DFT results

crystal, symmetry, functional, "calculated smallest direct band-gap energy Eg,dir [eV]", bandgap calculated with spin–orbit coupling (SOC) [eV]
yttrium aluminum tantalum oxide (Y2AlTaO7), P21, DFT-HSE06, 5.13, 5.07